LaRhNiGa2 (P4/nmm), (100) surface, 8.5 Å film
functional: BEEF-vdW
work function Φ: 3.99 eV

tetragonal Ni9Ge2As (P4/mmm)
functional: DFT-LDA
remark: doubtful: the average over energy may be far from the value at the Fermi level itself, and can even change the other way
DOS within ~0.4 eV of E_F: 0.662 states/eV per atom

hexagonal Fr3As (P63/mmc), (0001) face, t_film = 5.7 Å
functional: v2-sregTM
DOS within ~0.2 eV of E_F: 1.015 states/eV per atom

orthorhombic VW4Si10 (Fmmm), (010) face, t_film = 7.8 Å
functional: GGA-PBEsol
work function Φ: 4.46 eV

monoclinic Mg2ZrO4 (C2/m), (010) face, t_film = 6.6 Å
functional: r²SCAN+rVV10
conduction band minimum below the vacuum level: 1.86 eV

tetragonal IrIn6 (P4/mmm)
functional: SCAN+rVV10
DOS within ~0.4 eV of E_F: 0.427 states/eV per atom

hexagonal Sr3CoC3N3 (P63/m), (0001) face, t_film = 5.3 Å
functional: GGA-PBEsol
ionization potential: 2.40 eV

monoclinic Ti4Mo3 (Cm)
functional: PET-MAD-S 1.6 (machine-learned potential)
compression modulus: 146 GPa

TiNbS4 (P2/m)
functional: optPBE-vdW
average volume per atom: 20.0 Å^3/atom

orthorhombic CsZnCd3PAs2 (Fmmm)
functional: WC
remark: doubtful: it includes the strain energy of another functional's geometry
ΔH_f: -0.24 eV atom⁻¹

monoclinic SrAg2Te2 (C2/c), (010) face, t_film = 8.8 Å
functional: r2SCAN meta-GGA
ionization potential: 3.94 eV

monoclinic ordered In0.5Ga0.5AlBAs3 (Pm)
functional: HSE06 hybrid DFT
calculated energy gap: 0.80 eV

rhombohedral Sc4Pd2NiZn (R-3m), Cd-on-Zn substitution, 1 out of 4
functional: DFT-LDA
remark: doubtful: it includes the strain energy of another functional's geometry
energy of substitution: 0.27 eV

trigonal RbScS2O8 (P-3), neutral H interstitial, 36-atom simulation cell
functional: PBEsol+SOC
remark: doubtful: differences from other cells or methods may come from unequal k-meshes, smearings or other settings
highest spin magnetic moment among all atomic sites: 0.369 μ_B

monoclinic Fe8Co2Si (C2/m), (001) face, t_film = 11.9 Å
functional: r²SCAN+rVV10
E_surf: 3.27 J m-2

monoclinic ordered In0.25Ga0.375Al0.375N (Cm), neutral vacant N site (site 4 of 8), 32-atom simulation cell
functional: HSE06 hybrid DFT
remark: doubtful
calculated largest gap near E_F: 1.812 eV
net μ_spin per cell: 1 μ_B

α2-trititanium aluminide, As-on-Ti substitution, 1 out of 18
functional: PET-OMAD-S+D3(BJ) (machine-learned potential)
energy of substitution: -0.99 eV

Cd3Hg2S2Te3 (Cm), (010) surface, 6.6 Å film
functional: r2SCAN meta-GGA
E_surf: 0.26 J m-2

hexagonal YbPdPb (P-62m)
functional: r2SCAN meta-GGA
lattice constant a: 7.897 Å
lattice parameter c: 3.779 Å
mass per unit volume: 11.88 g/cc
mean NN distance: 2.940 Å
min. internuclear distance: 2.859 Å

Ca3YAu4 (Im-3m), neutral Au-on-Ca antisite, 32-atom cell, from the pure elements
functional: r²SCAN+rVV10
energy of formation: 1.25 eV

monoclinic AgCd2GaS2Se2 (Cm), Te-on-Se substitution (next to 3 Cd and 1 Ga), 1 out of 8
functional: HSE06 hybrid DFT
calculated largest gap near E_F: 0.877 eV
calculated HOMO-LUMO energy gap ΔE_HL: 0.877 eV

Ag4Al7 (P1)
functional: TASK
DOS within ~0.4 eV of E_F: 0.277 states/eV per atom

monoclinic Ta2Mo (C2/m), (100) face, t_film = 4.0 Å
functional: HSE06 hybrid DFT
remark: doubtful: it includes the strain energy of another functional's geometry
E_surf: 3.19 J m-2

triclinic Ti2Sn3S4Se6 (P1), Al-on-Sn substitution (next to 2 S and 4 Se), 1 out of 6
functional: HSE06+D3(BJ)
calculated largest gap near E_F: 0.794 eV
calculated HOMO-LUMO energy gap ΔE_HL: 0.000 eV